Calculated properties

Compound, Symmetry, Case, Theory, Remark, Result
epsilon-iron monosilicide, "P2_13, cubic", "Ti-on-Fe substitution (Ti_Fe), 6.25% Ti-doped", GGA-PBEsol, -, total spin moment m_s of the cell 2 μB; largest atomic spin magnetic moment 0.402 μB
SrGe2O5, "P-1, triclinic", "neutral vacancy on the Ge sublattice (V_Ge) (site 3 of 3), supercell of 48 atoms", GGA-PBEsol, -, total spin moment m_s of the cell 2 μB; largest atomic spin magnetic moment 0.548 μB
Fe6CoGe, R-3m, "neutral Ge-on-Co antisite, 32-atom cell", r²SCAN, doubtful, total spin moment m_s of the cell 67.84 μB
Li2TlAlSe4, "I-4, tetragonal", "neutral vacancy on the Al sublattice (V_Al), supercell of 40 atoms", r²SCAN, -, total spin moment m_s of the cell 1 μB; largest atomic spin magnetic moment 0.291 μB
stannite Cu2HgGeS4, "I-42m, tetragonal", "Co-on-Hg substitution (Co_Hg), sublattice concentration 1/4", GGA-PBEsol, -, total spin moment m_s of the cell 2.994 μB; largest atomic spin magnetic moment 1.986 μB
BaH2Sn2O4, "P2_1/m, monoclinic", "La-on-Ba substitution (La_Ba), sublattice concentration 1/4", r²SCAN, -, total spin moment m_s of the cell 1 μB; largest atomic spin magnetic moment 0.027 μB
ordered Ga0.5Al0.5P, "P3m1, trigonal", "neutral vacancy on the Al sublattice (V_Al), supercell of 36 atoms", GGA-PBEsol, -, total spin moment m_s of the cell 1.073 μB; largest atomic spin magnetic moment 0.176 μB
LaF3, P-3c1, "Se substituting for F (next to 8 F and 4 La), 1 in 18", GGA-PBEsol, -, total spin moment m_s of the cell 1 μB; largest atomic spin magnetic moment 0.556 μB
BeZn3Se4, "P-43m, cubic", "Ga-on-Zn substitution (Ga_Zn), sublattice concentration 1/12", WC, -, total spin moment m_s of the cell 0.917 μB; largest atomic spin magnetic moment 0.194 μB
BaO2, Cmce, "F substituting for O (site 1 of 2), 1 in 16", mTASK, -, total spin moment m_s of the cell 1 μB; largest atomic spin magnetic moment 0.416 μB
titanium dioxide-II, -, "Co-on-Ti substitution (Co_Ti), sublattice concentration 1/8", GGA-PBEsol, -, total spin moment m_s of the cell 1 μB; largest atomic spin magnetic moment 0.656 μB
Mn2Cr3AlS8, R-3m, "neutral S interstitial, 28-atom cell", rev-vdW-DF2+U, -, total spin moment m_s of the cell 1.999 μB; largest atomic spin magnetic moment 4.494 μB
BiSb2GaSe6, -, "neutral Sb vacancy (5-fold site) in a sheet, 20-atom cell", r²SCAN, -, total spin moment m_s of the cell 1 μB; largest atomic spin magnetic moment 0.311 μB
Ca3MnNiO6, "R-3c, rhombohedral", "Sn-on-Mn substitution (Sn_Mn), sublattice concentration 1/4", r²SCAN, not the ground state, total spin moment m_s of the cell 17 μB; largest atomic spin magnetic moment 2.581 μB
double perovskite Ba2MoNiO6, Fm-3m, "neutral Mo-on-Ni antisite, 40-atom cell", optPBE-vdW, not the ground state, total spin moment m_s of the cell 7.999 μB; largest atomic spin magnetic moment 1.498 μB
ordered In0.8Al0.2Sb, "I-4, tetragonal", "Ti-on-Al substitution (Ti_Al), sublattice concentration 1/4", DSH, -, total spin moment m_s of the cell 1 μB
Ca2MgS3, "P-3m1, trigonal", "Sb-on-Mg substitution (Sb_Mg), sublattice concentration 1/4", r²SCAN, "doubtful: the moment doesn't fit the electron count, so bands are partly filled on this k-mesh", total spin moment m_s of the cell 0.739 μB; largest atomic spin magnetic moment 0.226 μB
francium astatide, "Pm-3m, cubic", "neutral Fr interstitial (Fr_i), supercell of 32 atoms", RS-DDH, doubtful, total spin moment m_s of the cell 1 μB
MgAl4O7, "C2/c, monoclinic", "neutral vacancy on the Al sublattice (V_Al) (site 1 of 2), supercell of 48 atoms", r²SCAN+D3(BJ)-ATM, -, total spin moment m_s of the cell 3 μB; largest atomic spin magnetic moment 0.802 μB
scheelite-type BaMoO4, I41/a, "Ag substituting for Mo, 1 in 4", PBEsol+SOC, -, total spin moment m_s of the cell 2.991 μB; largest atomic spin magnetic moment 0.553 μB; maximum on-site orbital magnetic moment (absolute value) 0.009 μB
Cd4ZnSTe4, "R3m, rhombohedral", "Sb-on-Te substitution (Sb_Te) (site 1 of 4), sublattice concentration 1/16", LDA, "doubtful: the moment doesn't fit the electron count, so bands are partly filled on this k-mesh", total spin moment m_s of the cell 0.556 μB; largest atomic spin magnetic moment 0.240 μB
silicon disulfide, "P2_1/c, monoclinic", "Zn-on-Si substitution (Zn_Si), sublattice concentration 1/12", rVV10, -, total spin moment m_s of the cell 2 μB; largest atomic spin magnetic moment 0.255 μB
InGa6P3As4, "R3m, rhombohedral", "neutral antisite P on the Ga sublattice (P_Ga) (site 4 of 6), supercell of 42 atoms", r²SCAN, -, total spin moment m_s of the cell 0.000 μB; largest atomic spin magnetic moment 0.000 μB
Na2PbI4, "Cmmm, orthorhombic", "Ag-on-Pb substitution (Ag_Pb), sublattice concentration 1/4", SCAN+rVV10, -, total spin moment m_s of the cell 1.002 μB; largest atomic spin magnetic moment 0.209 μB